DFT results

When the Frank partial of interstitial type in BAs (F-43m) (Burgers vector 1/3⟨111⟩, line along ⟨110⟩, fault plane (111), lowest core structure found, dipole array with cores 17 Å apart) is calculated with HSE06 on r2SCAN geometries (remark: this method missed its lab check; the cell has little or no gap, so it may not be converged), the highest filled level above the bulk valence band (over both cores, with a bulk gap of 1.84 eV) is 0.90 eV and the lowest empty level above the bulk valence band (over both cores, with a bulk gap of 1.84 eV) is 1.21 eV. We ran PBEsol + non-self-consistent spin-orbit coupling on rescaled r2SCAN geometries on a free-standing 2.22 nm thick (111) film of Ir (Fm-3m) (10 atomic layers, 300 K, current along [1-21]) (remark: not checked against measurements) and found that its ballistic conductance per width is 46.5 G₀/nm, its ballistic conductance per cross-sectional area is 1.63 ×10¹⁵ S/m², its ratio to the bulk's ballistic conductance per area is 0.847 and its ratio to the bulk's conductivity (at the same constant relaxation time) is 0.690. We ran r2SCAN+rVV10 on the reaction Al* + 3 F* + SiH4(g) → Al vacancy + AlHF2(g) + SiH3F(g) at a top Al atom (originally bonded to 3 O and 3 F) on fluorinated alpha-Al2O3(0001), 15.3 F/nm² (1.37 nm² surface cell) (remark: this method missed its lab check on which materials etch) and found that its overall reaction energy per atom removed is 5.32 eV. When Ge(100) slab with H surface coverage of 7.8 atoms per square nanometre, built from the bare p(2×2) surface with buckled dimers (1.28 nm² surface cell) is calculated with HSE06//r2SCAN+rVV10 (remark: a rebuilt layer, which a real surface needn't reach; r2SCAN+rVV10 missed its lab check on level shifts), the highest occupied level of the slab (relative to vacuum) is -5.10 eV and the lowest unoccupied level of the slab (relative to vacuum) is -3.20 eV. When wurtzite-structure AlN with an overall cation-site B fraction of 25% and the dopants placed only in every other basal plane (homogeneous ferroelectric switching via the layered hexagonal (h-BN-like) state, Al36B12N48 supercell, zero external stress) is calculated with GGA-PBEsol, the spontaneous polarization (half the charge switched along c) is 149.7 μC/cm². When a free pair of neutral zirconium and thallium atoms (lowest-energy state found, zero impact parameter, as a function of c.m. collision energy) is calculated with scalar-relativistic PBE0 (remark: not checked against measurements; lacks spin-orbit coupling, which matters here), the distance of closest approach (at 1 eV) is 2.210 Å, the distance of closest approach (at 3 eV) is 2.076 Å, the distance of closest approach (at 10 eV) is 1.831 Å, the distance of closest approach (at 30 eV) is 1.556 Å and the distance of closest approach (at 100 eV) is 1.244 Å. We ran scalar-relativistic r2SCAN on a free pair of neutral calcium and indium atoms (pair energy minus the sum of the isolated-atom energies, lowest state found) (remark: not checked against measurements) and found that its interaction energy (0.25 Å apart) is 10133.9 eV, its interaction energy (0.3 Å apart) is 6698.7 eV, its interaction energy (0.35 Å apart) is 4512.5 eV, its interaction energy (0.4 Å apart) is 3167.3 eV, its interaction energy (0.45 Å apart) is 2297.0 eV and its interaction energy (0.5 Å apart) is 1713.4 eV. We ran HSE06 ΔSCF on an O atom (bonded to 2 Al at 1.72 to 1.74 Å with an angle of 149°; 1.6 Å from the defect's centre; 5.1 Å into the amorphous Al2O3 from the interface) at an O vacancy (charge +2; 4.5 Å into the amorphous Al2O3 from the interface) in a stack of Al2O3/cation-terminated In0.5Ga0.5As(001) (remark: atoms' shifts narrowly missed their lab check; one small model of the interface; the alloy is an ordered stand-in) and found that its core-level O 1s binding-energy shift (relative to the mean line inside the amorphous Al2O3 without the defect) is -0.04 eV. When gaseous ZrCp2Me2 (name: bis(cyclopentadienyl)dimethylzirconium) is calculated with ωB97M-V//ωB97X-D3(BJ), the C 2p share of the orbital emptied by vertical ionization is 72 %, the Zr 4d share of the orbital emptied by vertical ionization is 13 %, the Zr 5s share of the orbital emptied by vertical ionization is 5 %, the H 1s share of the orbital emptied by vertical ionization is 4 % and the root-mean-square radius of the orbital emptied by vertical ionization is 2.0 Å. When Nb5B6 (Cmmm) is calculated with RPBE//rev-vdW-DF2 (remark: not checked against measurements), the harmonic enthalpy of formation at 298 K is -0.800 eV/atom. When an H atom (neighbours Ga at 1.64 Å (which has 4 O), Ga at 1.85 Å (4 O); nearest O at 2.54 and 2.62 Å) at an O vacancy holding one H (charge +1; as H on metal; the missing O was bonded to 3 Ga; nearest metals Ga at 1.8 Å, Ga at 1.8 Å, Ga at 2.6 Å, Ga at 3.1 Å and Ga at 3.4 Å) in non-crystalline Ga2O3 is calculated with r²SCAN (remark: such values missed their lab check, which had only other elements; a learned potential made the glass), the quadrupole coupling C_Q of ²H is 0.081 MHz and the field-gradient asymmetry η is 0.17. When Ru(C2H5)Cl(CO)3* → RuCl(CO)3* + C2H5* on Al-terminated RuAl(100) is calculated with RPBE//rev-vdW-DF2 (remark: this method puts whole depositions too far uphill), the reaction energy (each species adsorbed separately) is -0.69 eV. We ran PBE0-D3(BJ)//ωB97X-D3(BJ) on gaseous GaMe2(tBu) (name: (tert-butyl)dimethylgallium) (remark: not checked against measurements; the ion is at best metastable) and found that its adiabatic electron affinity is 0.05 eV and its anion vertical detachment energy is 0.80 eV. We ran rev-vdW-DF2//r2SCAN+rVV10 on the reaction Ga(CH3)3(g) → Ga(CH3)2* + CH3* (dissociative adsorption; Ga(CH3)2 goes to the N rest atom and CH3 to the Al adatom) at an adatom and the nearest rest atom (bare Al and bare N) on clean AlN(000-1) surface with aluminum adatoms in a (2×2) arrangement (1.00 nm² surface cell) (remark: r2SCAN+rVV10 missed its lab check on barriers) and found that its activation barrier (from the adsorbed state) is 0.10 eV, its transition-state energy (relative to the separated reactants) is -2.39 eV and its reverse barrier is 0.80 eV. We ran r²SCAN on an O atom (bonded to 1 In, 1 Ga and 1 Zn; 3.40 Å from the defect) at an O vacancy holding one H (charge -1; as H on metal; the missing O was bonded to 3 In and 1 Zn; nearest metals Zn at 1.5 Å, Zn at 1.7 Å, Zn at 1.8 Å, Zn at 2.4 Å and Zn at 3.2 Å) in amorphous InGaZnO4 (remark: not checked against measurements; a learned potential made the glass; metals trap two of the electrons, and in HSE06 such forms are almost never as stable as charge +1; includes a lasting rearrangement of the glass; without the cell's charged background, about 0.2 eV higher per unit of positive charge; with the core hole its sign may differ) and found that its initial-state O 1s binding-energy shift (relative to its element's mean in the defect-free film) is -0.28 eV and its initial-state O 1s binding-energy shift (relative to the same atom without the defect) is -0.06 eV. We ran CCSD(T)//ωB97X-D3(BJ) on the gas-phase DI channel e⁻ + TiF3 → 2e⁻ + TiF2⁺ + F (remark: not checked against measurements) and found that its thermochemical threshold energy at 0 K is 14.35 eV.